Calculated properties

Formula  Space group  Case  experimental value  Method  Remark  Total (electronic + ionic) dielectric constant
AgBa2TlI6  R3, #146  -  -  DFT (r2SCAN)  -  9
La2SSe2  Immm  -  -  DFT-PBEsol  -  16
CsK2Nb3O9  P3m1, #156  -  -  DFT-PBEsol  -  27
YLuVAsO8  I-4m2  -  -  DFT-PBEsol  -  11
BaSr5Si2O10  Fmm2  -  -  DFT-PBEsol  -  32
MgGa2Se2Te2  P1, #1  -  -  DFT (r2SCAN)  -  10
B3PAsSb  P3m1, #156  -  -  DFT-PBEsol  -  11
K2O  Pnma, #62  -  K2O (Fm-3m): static permittivity = 16 (at 450 MHz)  DFT-PBEsol  -  12
zinc-blende CdTe  F-43m  +4.5% uniaxial strain along [110], other dimensions held  unstrained CdTe (zincblende, F-43m): static permittivity = 10.3 (300 K)  DFT (r2SCAN)  doubtful  12
BeZn3S4  P-43m, #215  under uniaxial strain of +1.6% in the [001] direction  -  DFT (LDA)  -  9
PdV2O6  C2/m, #12  -  -  DFT-PBEsol  -  10
Hg2SiS4  I-42m, #121  -  -  DFT (r2SCAN)  -  18
ZnAl6SnN8  P-42m  -  -  DFT-PBEsol  -  10
BeZn3Te4  P-43m  -3% biaxial strain in the (001) plane  -  DFT (r2SCAN)  -  10
Rb2Li2ThO4  C2/m, #12  +2.25% (010) biaxial strain  -  r²SCAN+D3(BJ)-ATM  -  13
B5N4As  I-4, #82  -  -  DFT-PBEsol  -  8
Sr3SbBr3  Pm-3m, #221  -  -  SG4  -  11
Cs5AuO2Te  P4/mmm, #123  -  -  DFT-PBEsol  doubtful  11
Mg3HfZr2Ir3In3  Imm2  -  -  DFT-PBEsol  doubtful  36
Li2AgBiCl6  R3, #146  -  -  DFT (r2SCAN)  -  13
CaGeF4  Amm2, #38  -  -  DFT (r2SCAN)  -  16
cubic CaGeO3 perovskite  -  -  CaGeO3 (phase not stated): static permittivity = 8.9 (ceramic, at 10 GHz)  DFT (r2SCAN)  doubtful: two programs disagree under PBEsol  38
MgLuNO  Pmma, #51  -  -  DFT-PBEsol  doubtful  31
monoclinic Cu2SiS3  Cc  +3% biaxial strain in the (001) plane  -  DFT (r2SCAN)  -  10